When the LaSi2NbO8(100) surface (I-4m2) (3.5 Å thick film) is calculated with PBE, the EA is 5.39 eV.